Q: What does DD-r²SCANH with spin-orbit coupling give for GePBr₇ (R3m)?
A: The excess of the least direct gap over the band gap by DD-r2SCANH is 0.07 eV.